First-principles data

orthorhombic PdNiFe2 in Cmmm, orthorhombic
functional: DFT-r2SCAN
density of states within about 0.2 eV of the Fermi level: 0.608 states/eV per atom
mean Fermi velocity: 4.836 10⁵ m/s
spin polarisation near the Fermi level: -56.84 %
shear modulus (Hill average): 76.24 GPa
Young's modulus (Hill average): 200.7 GPa
largest spin moment on one atom: 3.118 μB

orthorhombic CuRhRuTa in Pmmm, orthorhombic
functional: MACE-MPA-0 (machine-learned potential)
remark: without LO-TO splitting
highest zone-center phonon: 228 cm⁻¹

tetragonal GaZn2AgSe4 in I-42m, tetragonal, +2.4% uniaxial strain along [110]
functional: DFT-r2SCAN
lowest optical phonon at the zone centre (negative if imaginary): 45.88 cm⁻¹

tetragonal Al3Ru4W in I4/mmm, tetragonal
functional: DFT (LDA)
density of states within about 0.2 eV of the Fermi level: 0.338 states/eV per atom

rhombohedral AlPdMo3Ti3 in R3, rhombohedral
functional: DFT-PBEsol
remark: without LO-TO splitting
highest zone-center phonon: 333 cm⁻¹

cubic Cu3Ti in Pm-3m, cubic
functional: EAM (force field)
volume: 13.2 Å³ per atom

tetragonal CdAs2 (cadmium diarsenide) in I4122, tetragonal, +0.8% uniaxial strain along [001]
functional: DFT-PBEsol
volume: 24.6 Å³ per atom

Cd3Ga2 in P-3m1
functional: DFT-PBEsol
density of states within about 0.2 eV of the Fermi level: 0.327 states/eV per atom
elastic constant C11: 59.50 GPa
elastic constant C12: 51.81 GPa
elastic constant C13: 37.22 GPa
elastic constant C33: 75.96 GPa
elastic constant C44: 1.42 GPa